Computed values

| compound | symmetry | theory | result |
|---|---|---|---|
| tetragonal potassium borohydride | - | r2SCAN | αh 6.82; average longitudinal optical (LO) phonon energy 39 meV |
| O8Te3Zn2 | No. 15 | r2SCAN | αh 7.30; average longitudinal optical (LO) phonon energy 53 meV |
| Zn2Si2As3P | C2 | r2SCAN | αh 0.133; hole polaron binding energy 5.3 meV; average longitudinal optical (LO) phonon energy 40 meV |
| Ca3O10SeTe2 | No. 4 | r2SCAN | αh 7.65; average longitudinal optical (LO) phonon energy 46 meV |